Ag₃Pd₁₂V (P4/mmm) by r2SCAN => average Bader volume per V atom 9.9 Å^3, average Bader volume per Pd atom 15.7 Å^3, average Bader volume per Ag atom 14.9 Å^3